Q: What does r2SCAN+rVV10//rev-vdW-DF2 give for the transfer of one hydrogen atom from SiH4* to the surface, leaving SiH3*, on NiSi(111) (Ni/Si-terminated, 8.6 preadsorbed CO/nm²) (A = 1.16 nm²) (remark: the same calculation in rev-vdW-DF2 missed its lab check on clean surfaces' barriers; the surface itself rearranges; the layer rearranges into a higher form than its reference, and a lower one may exist; the barrier may be too low, as DFT didn't follow the whole path; the clean surface's value is doubtful; it binds differently on the clean surface)?
A: The ΔETS relative to the clean surface (gas-phase reference for both) is 0.95 eV.

Q: What does RPBE//rev-vdW-DF2 give for the reaction SiClF2* → SiClF* + F* on Co/Si-terminated CoSi2(110)?
A: The forward barrier Ea,fwd, referenced to the adsorbed reactant is 0.50 eV.

Task: estimate the LAK on r2SCAN geometries result for Zn2SnO4 (P4122) with 12.5% of the Sn sites occupied by Ge (1.5×10²¹ cm⁻³) (periodically doped with neutral impurities, r2SCAN cell parameters from before doping, excluding SOC) (remark: not checked against measurements).
Answer: rms electron–impurity matrix element times supercell volume at momentum transfer 0.81 Å⁻¹, 1.69 eV from the band edge 11 eV Å³

Task: estimate the DFT (r2SCAN) result for F substituting for O (F_{O}) in hexagonal GeO2 (spin state with total moment 1 μB for defect charge 0 and 0 μB for defect charge -1, metastable form of the defect at charge 0) (remark: one charge is never the lowest (negative U); it has rearranged away from the named sites; one vibration describes it poorly; such barriers missed their lab check, and real ones can be far lower).
Answer: classical thermal barrier for electron capture from the 1D configuration-coordinate model, starting charge state 0 0.23 eV

Task: estimate the r2SCAN + transition-state theory result for oxygen interstitial defect in a-In-Zn-O, In/Zn = 2/1 (per-site values, averaged) (remark: a learned potential made the glass; not checked against measurements; it may sooner change its charge at most sites; a lower hop is often missed).
Answer: log₁₀ of the minimum-barrier hop rate (per s) of the spare O²⁻ ion, charge -2, at 100 °C 0.1, log₁₀ of the minimum-barrier hop rate (per s) of the spare O²⁻ ion, charge -2, at 250 °C 3.8 and log₁₀ of the minimum-barrier hop rate (per s) of the spare O²⁻ ion, charge -2, at 400 °C 5.8

Q: What does HSE06 ΔSCF on r2SCAN+rVV10 geometries give for a Mo atom (bonded to 2 O and 2 Cl, and to O of the surface) of intact adsorbed MoO2Cl2 on unfunctionalized (10-10) face of ZnO in the wurtzite structure (adsorbate coverage of 0.75 per nm²) (remark: not checked against measurements; partly dissociated, with a bond stretched by over 18%; at best metastable, as a reacted form is lower; less sure, as electrons probably drifted into a level that the hole pulls down; less sure for a transition metal in a compound)?
A: The Mo 3d5/2 core-level shift relative to Mo bonded to 2 O and 2 Cl in gas-phase MoO2Cl2 is -1.76 eV.

Q: What does PBEsol ΔSCF on r2SCAN+rVV10 geometries give for an O atom (in C3H9O4Si; bonded to C and Si; accepting an H bond from O) of the adsorbed product of the step O-SiHMe(OEt)* + O3 → O-SiMe(OEt)(OOOH)* (earlier: SiHMe(OEt)2 binds at O-H and loses OEt as EtOH) on α-cristobalite SiO2(101) surface with 4.9 single silanol groups per nm² (adsorbate coverage of 0.61 per nm²) (remark: not checked against measurements; the product may have lower forms)?
A: The core-level O 1s binding-energy shift (relative to O bonded to C and Si in gaseous SiHMe(OEt)2) is 0.60 eV.

Q: What does RPBE//rev-vdW-DF2 give for Mo(CH2CHCHCH2)3 adsorbed on Mo(110) precovered with 11.4 H per nm² (1.75 nm² cell) (remark: the same calculation in rev-vdW-DF2 missed its lab check on clean surfaces)?
A: The chemisorption or physisorption energy (negative if bound) is 0.12 eV.